{"formula": "AgYSi", "sg": "No. 189", "xc": "PET-OMat-S (machine-learned potential)", "volume [Å³ per atom]": 20}
{"formula": "CuPt", "sg": "Pmma", "xc": "HISS", "DOS within ~0.4 eV of EF [states/eV per atom]": 0.362}